First-principles data

GeSiO4 in Cc was studied in DFT-PBE, where its total energy with respect to the Cm configuration with 75% unlike-atom pairs equals -4.024 meV/atom.